Computed values

At the rev-vdW-DF2 level, Al(CH3)2(ads) on (Al,Ir)-terminated IrAl(110) with Cl preadsorbed at 7.8 nm⁻² (slab cell with a surface area of 1.02 nm²) shows an aluminum–carbon bond length in the adsorbate of 1.96 Å and a carbon–hydrogen bond length in the adsorbate of 1.10 Å.

At the HSE06 level, Ca on the Al site next to Si on the Al site in corundum (Al2O3) (spin-1 center in the +2 charge state, symmetry close to C1) shows a total spin population on the Al atoms of -0.03 electrons, a total spin population on the Ca atoms of 0.03 electrons, a total spin population on the O atoms of 2.00 electrons and a total spin population on the Si atoms of 0.00 electrons.

At the binary-encounter-Bethe (BEB) theory on G0W0 levels//ωB97X-D3(BJ) level, gaseous S(NEtMe)2 (name: bis(ethylmethylamido)sulfur) (remark: not checked against measurements) shows a total electron impact ionisation cross-section at 10 eV of 0.657 Å², a total electron impact ionisation cross-section at 12 eV of 1.68 Å², a total electron impact ionisation cross-section at 15 eV of 4.24 Å², a total electron impact ionisation cross-section at 20 eV of 10.1 Å², a total electron impact ionisation cross-section at 30 eV of 18.7 Å² and a total electron impact ionisation cross-section at 50 eV of 25.6 Å².

At the HSE06-D3(BJ)//r2SCAN+rVV10 with a ωB97M-V cluster correction level, the reaction GeH3SiH3(g) + H* → SiH3* + GeH4(g) (exchange with a surface group; the molecule's Si atom gives one of its own H atoms to the leaving group, and takes the surface's) at a surface Si atom on hydrogen-terminated Si(111) surface (A_cell = 1.15 nm²) (remark: not checked against measurements) shows an adsorption energy prior to reaction (negative values indicate binding) of -0.30 eV, a reaction energy from separated reactants to separated products of -0.22 eV, a reaction energy ΔE_r before product desorption, referenced to the separated reactants of -0.45 eV and a volatile by-product desorption energy of 0.23 eV.

At the r2SCAN on HSE06 geometries level, Nb on the Zr site next to H in an interstitial position in monoclinic ZrO2 (charge -1, spin 1/2, about C1 symmetry, nucleus: O with 3 Zr at 2.15 to 2.20 Å, 1 H at 2.26 Å and 1 Nb at 2.26 Å, 2.26 Å from the atom with the most spin) (remark: in a test radical the isotropic part was over 25% off the all-electron value) shows an a_iso(¹⁷O) of 0.15 MHz and an A_dip(¹⁷O) (A∥ = A_iso + 2A_dip) of -1.97 MHz.

At the r2SCAN level, an O atom (bonded to 2 In and 2 Zn; 2.64 Å from the defect) at an O vacancy (charge +2; the missing O was bonded to 1 In and 3 Zn; nearest metals Zn at 2.2 Å, In at 2.3 Å, Zn at 2.3 Å, Zn at 2.9 Å and Zn at 3.7 Å) in amorphous InGaZnO_x (In/Ga/Zn molar ratio 5/1/6) (remark: such values missed their lab check; a learned potential made the glass; includes a lasting rearrangement of the glass) shows a C_Q (e²qQ/h) of ¹⁷O of 2.83 MHz and an electric field gradient asymmetry parameter of 0.36.

According to r2SCAN, an O atom (bonded to 2 Ga and 1 Zn; 2.62 Å from the defect) at an O vacancy (charge 0; the missing O was bonded to 1 In and 2 Ga; nearest metals In at 1.6 Å, Ga at 1.8 Å, Ga at 2.1 Å, In at 2.9 Å and In at 3.6 Å) in amorphous InGaZnO_x (In/Ga/Zn molar ratio 2/3/1) (remark: such values missed their lab check; a learned potential made the glass) has a C_Q (e²qQ/h) of ¹⁷O of -3.87 MHz and an electric field gradient asymmetry parameter of 0.77.

According to r2SCAN, Be on the Si site next to O in an interstitial position in 4H-SiC (4H phase, q = -2, Si lattice site with 4 Si–C distances of 1.89–1.90 Å) (remark: such values missed their lab check) has an initial-state C 1s core-level binding energy shift relative to the pristine crystal for an atom 1.9 Å from the defect center of -2.15 eV, an initial-state C 1s core-level binding energy shift relative to the pristine crystal for an atom 2.0 Å from the defect center of -0.47 eV, a mean initial-state C 1s binding energy shift of 2 atoms at 2.2 Å from the defect centre, relative to the pristine crystal of -1.73 eV, an initial-state Si 2p core-level binding energy shift relative to the pristine crystal for an atom 2.6 Å from the defect center of -0.63 eV, a mean initial-state Si 2p binding energy shift of 2 atoms at 2.8 Å from the defect centre, relative to the pristine crystal of -0.99 eV and a mean initial-state Si 2p binding energy shift of 2 atoms at 3.0 Å from the defect centre, relative to the pristine crystal of -0.99 eV.

At the HSE06 level, Sc on the Ga site next to F in an interstitial position in GaN (charge 0, spin 1/2, about Cs symmetry, nucleus: N with 4 Ga at 1.93 to 1.96 Å, 2.77 Å from the atom with the most spin) (remark: this charge is never the stable one) shows a ¹⁴N HFC principal value A_ii (lowest in magnitude) of 9.22 MHz, a ¹⁴N HFC principal value A_ii (second largest in magnitude) of 9.34 MHz, a ¹⁴N hyperfine A-tensor eigenvalue with the largest absolute value of 21.2 MHz and a core contribution to A_iso(¹⁴N) of -3.81 MHz.

At the BEEF-vdW on rescaled rev-vdW-DF2 geometries level, atomic B on the Ru(10-10) surface (1.4 B atoms/nm², most stable site) (remark: the same calculation in rev-vdW-DF2 missed its lab check on pure metals) shows an adsorption energy of B relative to gas-phase BH3 − 3/2 H2 (negative = exothermic) of -1.10 eV.

According to LAK with a full core hole on r2SCAN geometries, an O atom (neighbours Ga at 1.83 Å (which has 4 O), Ga at 1.88 Å (4 O), Zn at 2.03 Å (4 O)) in amorphous InGaZnO_x (In/Ga/Zn molar ratio 1/3/2) (defect-free, melt-quenched sample 6, broadened by 1 eV, energy scale aligned to the experimental peak of ZnO) (remark: not checked against measurements; a learned potential made the glass) has a cross section at the 1st of 3 maxima in the O K-edge NEXAFS spectrum of 1.24 Mb, a cross section at the 2nd of 3 maxima in the O K-edge NEXAFS of 1.21 Mb and an O K-edge XANES peak cross-section (peak 3 of 3) of 0.53 Mb.

According to PBEsol, a Ti vacancy in a stack of amorphous HfO2 between TiN(001) electrodes with 5.2 more O per nm² (4.3 Å into the electrode, measured from interface 1, bonded to 6×N, 8.6×10¹³/cm²) (remark: one site in one model; not checked against measurements) has a formation energy at the electrode's Fermi level against hcp Ti of 3.77 eV.

At the LAK on r2SCAN geometries level, a Ga atom (bonded to 4 O at 1.84 Å) in amorphous Ga-Zn oxide (Ga:Zn = 5:1) (defect-free, quenched sample 5) (remark: such values missed their lab check; a learned potential made the glass) shows a NQCC C_Q for Ga-71 of -19.2 MHz.

At the r2SCAN level, one additional O atom incorporated in an amorphous NbN matrix (one simulation box, in the deepest energy well, surrounded by Nb at 2.16, 2.20, 2.25 and 2.33 Å) (remark: a learned potential made the glass) shows an O net atomic charge (Bader partitioning) of -1.29 e, an approximate V̄_O per atom of -0.2 Å³ and a maximum host-atom displacement (Nb atom) of 0.28 Å.

At the r2SCAN level, a Zn atom (neighbours O at 1.94, 1.98 and 2.01 Å; H at 1.67 Å; nearest metal Zn at 2.79 Å; 1.67 Å from the defect) at an O vacancy holding one H (charge +1; as H on metal; the missing O was bonded to 1 In and 2 Zn; nearest metals Zn at 1.8 Å, In at 2.0 Å, Zn at 2.6 Å, Zn at 3.4 Å and Zn at 3.4 Å) in amorphous InGaZnO_x (In/Ga/Zn molar ratio 2/1/3) (remark: not checked against measurements; a learned potential made the glass; without the cell's charged background, about 0.2 eV higher per unit of positive charge; with the core hole its sign may differ) shows a Zn 1s XPS binding energy shift (initial-state approximation) referenced to the mean of all Zn sites in the defect-free film of 0.89 eV and a Zn 1s BE shift (initial state only, same atom, defective minus pristine) of 0.99 eV.

According to HSE06, In on P's site near the interface of pseudomorphic In0.5Ga0.5As on InP(001) (8.1 Å into the InP from interface 1, at a site bonded to 4 In) (remark: one site in one model) has a net spin magnetic moment in charge state 0 of 2 μB, a shortest bond length of the In atom, to In, charge state 0 of 2.696 Å, a q_IAO(In), charge state 0 of -0.18 e and a largest Hirshfeld-projected spin on any one atom, an In atom, charge state 0 of 0.54 μB.

At the PBE0-D3(BJ)//ωB97X-D3(BJ) level, the gas-phase conversion of Ti(CH3O)2Cl2 to Ti(CH3O)3Cl via protonolysis by CH3OH with release of HCl (remark: the same calculation in ωB97M-V missed its lab check on transition metals' reaction enthalpies) shows an enthalpy change from reactants to products at 298 K of 17.6 kJ/mol.

At the HSE06 on r2SCAN geometries level, an O atom (bonded to 2 Ga and 1 Zn; 3.69 Å from the defect) at interstitial H (charge +1; as a hydroxyl; nearest metals Ga at 2.4 Å, Zn at 2.4 Å, Ga at 2.7 Å, Ga at 2.7 Å and Zn at 2.9 Å) in amorphous Ga-Zn-O with Ga:Zn = 1:1 (remark: such values missed their lab check; a learned potential made the glass; includes a lasting rearrangement of the glass) shows a C_Q (e²qQ/h) of ¹⁷O of 5.93 MHz.

According to collision-limit rate theory on r2SCAN-D4//ωB97X-D3(BJ), the ligand redistribution ScHCl2(g) + BH3(g) → ScH2Cl(g) + BH2Cl(g) (remark: not checked against measurements; no saddle was found, and the real rate may be far lower; the pair may be trapped as a complex) has an upper bound on log10(k_∞/cm³ molecule⁻¹ s⁻¹) at 100 °C of -27.2, an upper bound on log10(k_∞/cm³ molecule⁻¹ s⁻¹) at 200 °C of -23.3, an upper bound on log10(k_∞/cm³ molecule⁻¹ s⁻¹) at 300 °C of -20.7 and an upper bound on log10(k_∞/cm³ molecule⁻¹ s⁻¹) at 400 °C of -18.8.

According to HSE06, Si_i point defect near the SiO2-on-Si3N4 interface (2.3 Å from interface 1 on the a-Si3N4 side, q = +2: 2 N neighbours, q = -2: 1 N + 3 Si neighbours) (remark: one site in one model; includes a wider rearrangement of the stack; the defect moves or rebonds away from this site; not converged with the cell's size; this method missed its lab check) has an effective correlation energy U_eff at charge state -1 of 0.01 eV.

According to RPBE, a regular Al-O bond near the interface of amorphous Al2O3 on amorphous SiO2 (0.1 Å into the amorphous Al2O3 from interface 2, total charge 0, reaction: Al-O + H2 → Al-H + H-O) (remark: one path at one site in one model; the bonds that change differ from those named; not checked against measurements) has a reaction energy ΔE_r (E_FS − E_IS) of 0.60 eV.

According to r2SCAN, an O atom (bonded to 2 In and 1 Zn; 3.87 Å from the defect) at interstitial H (charge -1; as H on metal; nearest metals Zn at 1.8 Å, In at 1.9 Å, Ga at 2.6 Å, Ga at 3.0 Å and In at 3.0 Å) in amorphous InGaZnO_x (In/Ga/Zn molar ratio 3/2/1) (remark: not checked against measurements; a learned potential made the glass; usually not the lowest form at this charge; without the cell's charged background, about 0.2 eV higher per unit of positive charge; with the core hole its sign may differ) has an O 1s XPS binding energy shift (initial-state approximation) referenced to the mean of all O sites in the defect-free film of -0.33 eV and an O 1s BE shift (initial state only, same atom, defective minus pristine) of -0.14 eV.

At the rev-vdW-DF2 level, the band of the bend of OH bonded to two Hf (the lower in wavenumber of 2 such; one mode per cell) at the reacting site before the step O-H* + AlEt3 → O-AlEt2* + C2H6 on hydroxylated m-HfO2(-111) with 2.3 terminal and 2.3 bridging OH groups per nm² (1.3 nm² per periodic cell) (remark: such values missed their lab check in r2SCAN+rVV10) shows a band position (harmonic approximation) of 947 cm^-1.

According to HSE06 on r2SCAN+rVV10 geometries, o-Hf0.5Zr0.5O2 (Pca2₁, polar) with 3.12% of O sites vacant and uncompensated ((001) film, ε_xx = ε_yy = -2%, single SQS cell (Hf16Zr16O62), lowest unconstrained switching pathway found, 32 f.u. switched) has a computed bandgap (at the transition state) of 2.36 eV.

At the RPBE//r2SCAN+rVV10 level, the reaction 1/2 Br2(g) → Br(surface) on Br/Si0.5Ge0.5(100)-p(2×2) (buckled dimers) at 13.1 Br nm⁻², from the clean surface (1.23 nm² slab cell) (remark: r2SCAN+rVV10 missed its lab check on metals; a rebuilt layer, which a real surface needn't reach; one random arrangement of the alloy) shows a mean reaction energy between 9.8 nm⁻² and this coverage of -0.60 eV.

At the ωB97M-V//ωB97X-D3(BJ) level, the gas-phase conversion of W(OH)F5 to W(OH)2F4 via protonolysis by H2O with release of HF (remark: this method missed its lab check on activation energies) shows a 298 K activation enthalpy for the singlet channel measured from the separated-reactant asymptote of 58.9 kJ/mol.

According to r2SCAN, the bound P–vacancy pair, with the vacancy on the Rh site, in RhAl (Pm-3m) (P coordinated by 8 Al and 6 Rh, vacancy formation energy included, P referenced to P2 gas and removed Rh to elemental Rh) (remark: not checked against measurements) has a solution energy without ZPE correction of 2.87 eV and a solution energy E_sol including zero-point energy of 2.88 eV.

According to ωB97M-V/SMD//B3LYP-D4, the aqueous cleavage of the Si-O bond of Si(CH3)(OH)2-OSi(OH)3 (a cluster model of a low-k organosilicate) by H3PO4 with H3O⁺ (3 further explicit waters, etchant at 1 mol/L, its parts already together, associative path) (remark: this method missed its lab check) has a relative electronic energy of the pre-reactive complex (separated reactants set to zero) of -66.6 kJ/mol, an electronic energy of the first transition state (Si–O bond formation with hydrogen transfer) with respect to the isolated reactants of -22.2 kJ/mol, an E_el(INT1, adduct) − E_el(separated reactants) of -37.1 kJ/mol, an electronic energy of the second transition state (hydrogen transfer) with respect to the isolated reactants of -0.7 kJ/mol, an INT2 (adduct) electronic energy relative to infinitely separated reactants of -3.4 kJ/mol and an electronic energy of the third transition state (Si–O bond breaking) with respect to the separated reactants of 1.1 kJ/mol.

According to LAK on r2SCAN geometries, GaN:P (P6_3mc, N_P = 6.1×10²⁰ cm⁻³, substitutional on 1.39% of the N sublattice) (periodically doped with neutral impurities, r2SCAN cell parameters from before doping, excluding SOC) (remark: not checked against measurements) has a VBM energy of the doped crystal relative to the pristine VBM, after alignment at the host cores of 0.047 eV, a remaining spectral weight at the top of the valence band of 95 %, a VBM weight on P of 8.4 %, a dopant-induced CB edge shift (host-core reference) of 0.045 eV, an unfolded spectral weight of the conduction band minimum of 98 % and a P-projected weight of the conduction-band edge of 0.5 %.

At the PBE0-D3(BJ)//ωB97X-D3(BJ) level, the gas-phase dissociative ionization e⁻ + SbMe2(OSiMe3) → SbMe2 + OSiMe3⁺ (rearranged) + 2 e⁻ (remark: not checked against measurements) shows a 0 K thermochemical limit for the reaction of 9.60 eV.

At the G0W0@ωB97X-D3(BJ)//ωB97X-D3(BJ) level, gaseous NbMe3 (name: trimethylniobium) (remark: not checked against measurements) shows a vertical ionization energy from occupied level 1 (counted from the HOMO, degenerate levels as one) of 7.0 eV, a vertical ionization energy from occupied level 2 (counted from the HOMO, degenerate levels as one) of 7.4 eV, a vertical ionization energy from occupied level 3 (counted from the HOMO, degenerate levels as one) of 9.5 eV, a vertical ionization energy from occupied level 4 (counted from the HOMO, degenerate levels as one) of 9.7 eV, a vertical ionization energy from occupied level 5 (counted from the HOMO, degenerate levels as one) of 10.5 eV and a vertical ionization energy from occupied level 6 (counted from the HOMO, degenerate levels as one) of 13.5 eV.

At the r2SCAN+rVV10 level, a surface Au atom (bonded to 9 Au, and to Cl of the adsorbate; level with the adsorbate-free surface's top heavy atom; one of 5 alike) beside the adsorbed product of the step MoCl5 → MoCl4* + Cl* on clean Au(111) (adsorbate coverage of 0.86 per nm²) (remark: the real surface's full reconstruction is left out; the product may have lower forms) shows a minimum Au–Au bond length of 2.79 Å, a largest bonded Au–Au distance of 3.14 Å and an Au(surface)-Cl(adsorbate) bond distance of 2.61 Å.